{"compound": "amorphous InZnO_x (In/Zn = 5/1)", "system": "In atom (bonded to 6 O; 3.83 Å from the defect) (the lower in coupling of 2 such) at an O vacancy holding one H (charge +1; as H on metal; the missing O was bonded to 2 In and 1 Zn; nearest metals Zn at 1.9 Å, In at 2.2 Å, In at 2.6 Å, Zn at 2.7 Å and In at 3.3 Å)", "method": "LAK on r²SCAN geometries", "remark": "such values missed their lab check, which had only other elements; a learned potential made the glass; includes a lasting rearrangement of the glass; the sign means little, as η is near 1", "¹¹⁵In C_Q [MHz]": 119}
{"compound": "amorphous InZnO_x (In/Zn = 1/5)", "system": "O atom (bonded to 2 In and 2 Zn; 2.85 Å from the defect) at an O vacancy holding one H (charge +1; as H on metal; the missing O was bonded to 4 Zn; nearest metals Zn at 1.9 Å, Zn at 2.0 Å, Zn at 2.0 Å, Zn at 2.6 Å and In at 3.0 Å)", "method": "DFT (r2SCAN)", "remark": "such values missed their lab check; a learned potential made the glass", "¹⁷O C_Q [MHz]": 2.42, "electric field gradient asymmetry parameter": 0.51}
{"compound": "amorphous In-Ga-Zn oxide (In:Ga:Zn = 1:3:6)", "system": "O atom (bonded to 1 In, 1 Ga and 1 Zn; 2.91 Å from the defect) at an O vacancy (charge +2; the missing O was bonded to 1 Ga and 2 Zn; nearest metals Zn at 2.3 Å, Zn at 2.4 Å, Ga at 2.5 Å, Zn at 2.9 Å and Ga at 3.0 Å)", "method": "HSE06 on r²SCAN geometries", "remark": "such values missed their lab check; a learned potential made the glass", "¹⁷O C_Q [MHz]": 5.83}
{"compound": "P42/nmc-phase ZrO2 with 1.56% O-site vacancies left uncompensated", "system": "coherent with the polar phase's (111) plane at 0% biaxial strain, in its own energetically preferred orientation, Zr32O63 simulation cell", "method": "DFT (r2SCAN)", "remark": "the same calculation in r2SCAN+rVV10 missed its lab check", "total energy relative to the ferroelectric orthorhombic (Pca2_1) film [meV per formula unit]": 28.2}